Zr4CdGa (I422) / OFR2 (remark: doubtful: it includes the strain energy of another functional's geometry) / E$_f$: -0.21 eV per atom
Cd$_4$PbS$_5$ (No. 160) / PBEsol / E$_f$: -0.56 eV per atom
In$_3$Ga$_2$B$_2$As$_7$ (No. 160) / PET-OMAD-S (machine-learned potential) / E$_f$: 0.07 eV per atom
TiRhPtIn (I-4m2) / r2SCAN+SOC / E$_f$: -0.79 eV per atom
V$_3$WSi$_2$C$_2$ (No. 156) / r2SCAN+SOC / E$_f$: -0.44 eV per atom
Ru$_2$Ga$_3$ (No. 139) / PBEsol / E$_f$: -0.34 eV per atom
LuCu$_4$In (No. 216) / PBEsol / E$_f$: -0.30 eV per atom
MnGa$_2$ (No. 191) / rSCAN (remark: doubtful: it includes the strain energy of another functional's geometry) / E$_f$: -0.01 eV per atom
Ga$_3$AlP$_3$N (No. 25) / HSE06 / E$_f$: -0.50 eV per atom
Rb$_2$KIrBr$_6$ (No. 225) / AM05 / E$_f$: -1.15 eV per atom
CsH$_2$PO$_3$S (No. 8) / PBEsol / E$_f$: -1.61 eV per atom
ordered Hf$_{1.5}$Zr$_{0.5}$CS (No. 156) / MACE-MPA-0 (machine-learned potential) / E$_f$: -1.38 eV per atom
RbNa$_2$Sc$_3$Te$_6$ (No. 8) / LAK (remark: doubtful: it includes the strain energy of another functional's geometry) / E$_f$: -1.26 eV per atom
gallium(III) telluride (No. 109) / LDA / E$_f$: -0.25 eV per atom; vs lab value: Ga2Te3 (α, F-43m): formation enthalpy = -239 kJ/mol, or -0.495 eV/atom
La3LuS6 (P3m1) / PBEsol / E$_f$: -2.11 eV per atom
LaYMn$_2$Ru$_2$P$_4$ (No. 21) / PBEsol / E$_f$: -1.04 eV per atom
Ba$_4$PoTe$_3$ (No. 221) / r2SCAN / E$_f$: -2.06 eV per atom
ordered NaIn$_{0.5}$Al$_{0.5}$S$_2$ (No. 82) / r2SCAN+SOC / E$_f$: -1.26 eV per atom
Sr$_2$TlInBr$_5$Cl (No. 1) / LDA (remark: doubtful: it includes the strain energy of another functional's geometry) / E$_f$: -1.79 eV per atom
Sr$_2$CaPbTe$_4$ (No. 10) / LAK (remark: doubtful: it includes the strain energy of another functional's geometry) / E$_f$: -1.49 eV per atom
VRu$_2$Si (No. 123) / LDA / E$_f$: -0.53 eV per atom
Ca2HgPb (Fm-3m) / r2SCAN / E$_f$: -0.71 eV per atom
YLu$_3$Al$_4$ (No. 229) / r2SCAN+SOC / E$_f$: -0.43 eV per atom
Ca$_4$Zn (No. 87) / optB88-vdW / E$_f$: -0.13 eV per atom